Simulation summary

the gas-phase dissociative electron attachment e⁻ + styrene → Ph + C2H3⁻; PBE0-D3(BJ)//ωB97X-D3(BJ) (remark: not checked against measurements); thermodynamic threshold energy at 0 K: 4.33 eV
gas-phase dissociative ionization e⁻ + OsCp → Os⁺ + Cp + 2 e⁻; PBE0-D3(BJ)//ωB97X-D3(BJ) (remark: not checked against measurements; a structure keeps a stray imaginary mode); thermodynamic threshold energy at 0 K: 11.66 eV
electron-attachment-induced fragmentation of vapor-phase CHI into CI⁻ and neutral H; ωB97M-V//ωB97X-D3(BJ) (remark: not checked against measurements; a ground state's spin is unsure); thermodynamic threshold energy at 0 K: 1.76 eV
gas-phase dissociative ionization e⁻ + ZnEt(NEtMe) → ZnEt + NEtMe⁺ (rearranged) + 2 e⁻; B2GP-PLYP-D3(BJ)//ωB97X-D3(BJ) (remark: not checked against measurements); thermodynamic threshold energy at 0 K: 8.14 eV
electron-attachment-induced cleavage of vapor-phase NbO2Br into neutral NbOBr and the atomic oxygen anion; r²SCAN-D4//ωB97X-D3(BJ) (remark: not checked against measurements); thermodynamic threshold energy at 0 K: 5.34 eV
electron-attachment-induced cleavage of vapor-phase AsOF2 into neutral AsF2 and the atomic oxygen anion; CCSD(T)//ωB97X-D3(BJ) (remark: not checked against measurements); thermodynamic threshold energy at 0 K: 2.00 eV
TaCl4⁺ + O2CH⁻ channel in the electron-impact ion-pair dissociation of gas-phase TaCl4(O2CH); PBE0-D3(BJ)//ωB97X-D3(BJ) (remark: not checked against measurements); thermodynamic threshold energy at 0 K: 7.86 eV
electron-attachment-induced cleavage of vapor-phase ZrOBr2 into neutral ZrOBr and the atomic bromine anion; PBE0-D3(BJ)//ωB97X-D3(BJ) (remark: not checked against measurements); thermodynamic threshold energy at 0 K: 1.11 eV
the gas-phase dissociative ionization e⁻ + AsH2Et → AsHEt⁺ + H + 2 e⁻; B2GP-PLYP-D3(BJ)//ωB97X-D3(BJ) (remark: not checked against measurements); thermodynamic threshold energy at 0 K: 10.95 eV
reaction SiH2FI(g) + e⁻ → SiH2I⁺(g) + F(g) + 2e⁻; PBE0-D3(BJ)//ωB97X-D3(BJ) (remark: not checked against measurements); thermodynamic threshold energy at 0 K: 13.88 eV
reaction Se(CF3)Cl(g) + e⁻ → SeCl⁻(g) + CF3(g); r²SCAN-D4//ωB97X-D3(BJ) (remark: not checked against measurements); thermodynamic threshold energy at 0 K: 0.03 eV
reaction HfCl(OH)(g) + e⁻ → HfCl⁻(g) + OH(g); B2GP-PLYP-D3(BJ)//ωB97X-D3(BJ) (remark: not checked against measurements; the spin-orbit correction may lower a closed shell slightly too much); thermodynamic threshold energy at 0 K: 5.48 eV
gas-phase dissociative electron attachment e⁻ + GaMePh → GaPh + CH3⁻; r²SCAN-D4//ωB97X-D3(BJ) (remark: not checked against measurements); thermodynamic threshold energy at 0 K: 1.56 eV
the gas-phase ion-pair formation e⁻ + BH2(NEtMe) → BH(NEtMe)⁺ + H⁻ + e⁻; r²SCAN-D4//ωB97X-D3(BJ) (remark: not checked against measurements); thermodynamic threshold energy at 0 K: 9.98 eV
the gas-phase dissociative electron attachment e⁻ + BeMe2 → BeMe + CH3⁻; PBE0-D3(BJ)//ωB97X-D3(BJ) (remark: not checked against measurements); thermodynamic threshold energy at 0 K: 3.92 eV
reaction Si2Br6(g) + e⁻ → SiBr3SiBr2⁺(g) + Br⁻(g) + e⁻, parent molecule: hexabromodisilane; B2GP-PLYP-D3(BJ)//ωB97X-D3(BJ) (remark: not checked against measurements); thermodynamic threshold energy at 0 K: 7.82 eV
electron-attachment-induced fragmentation of vapor-phase MgCl(OH) into Mg(OH)⁻ and neutral Cl; PBE0-D3(BJ)//ωB97X-D3(BJ) (remark: not checked against measurements); thermodynamic threshold energy at 0 K: 3.56 eV
gas-phase dissociative electron attachment e⁻ + Ta(NEt)Cl3 → TaCl3⁻ + NEt; r²SCAN-D4//ωB97X-D3(BJ) (remark: not checked against measurements; a ground state's spin is unsure); thermodynamic threshold energy at 0 K: 4.75 eV
the gas-phase dissociative electron attachment e⁻ + IrFCl → IrF + Cl⁻; B2GP-PLYP-D3(BJ)//ωB97X-D3(BJ) (remark: not checked against measurements; includes a large, rough spin-orbit shift); thermodynamic threshold energy at 0 K: 0.55 eV
reaction Co(CO)2(NO)(NH3)(g) + e⁻ → Co(CO)2(NO)⁻(g) + NH3(g); ωB97M-V//ωB97X-D3(BJ) (remark: not checked against measurements; spin-contaminated); thermodynamic threshold energy at 0 K: -0.64 eV
the gas-phase dissociative electron attachment e⁻ + YCl2(OEt) → YCl2 + OEt⁻; CCSD(T)//ωB97X-D3(BJ) (remark: not checked against measurements); thermodynamic threshold energy at 0 K: 3.51 eV
gas-phase dissociative ionization e⁻ + dmamp → (CH3)2NCH2C(CH3)2 + O⁺ + 2 e⁻, parent molecule: 1-dimethylamino-2-methyl-2-propoxyl radical; r²SCAN-D4//ωB97X-D3(BJ) (remark: not checked against measurements); thermodynamic threshold energy at 0 K: 17.77 eV
electron-attachment-induced cleavage of vapor-phase TaOF into neutral TaO and the atomic fluorine anion; B2GP-PLYP-D3(BJ)//ωB97X-D3(BJ) (remark: not checked against measurements); thermodynamic threshold energy at 0 K: 2.48 eV
the gas-phase dissociative ionization e⁻ + BH2(NHtBu) → BH(NHtBu)⁺ + H + 2 e⁻; PBE0-D3(BJ)//ωB97X-D3(BJ) (remark: not checked against measurements); thermodynamic threshold energy at 0 K: 10.60 eV